Crystal, Symmetry, Theory, Volume [Å³ per atom]
HfAg, "P4/nmm, tetragonal", CHGNet 0.3.0 (machine-learned potential), 19.8
MgPt2Si2, Cmcm, r²SCAN, 16.4